Calculated properties

According to r2SCAN, Mg3PdZn2 in Cmmm has a hyperbolic bandwidth of 0.00 eV and an average interband dielectric loss factor ε″ over the 800–2500 nm band of 49.

At the r2SCAN level, Li3Pt2In3 in R3m shows a hyperbolic bandwidth of 0.00 eV and an average interband dielectric loss factor ε″ over the 800–2500 nm band of 31.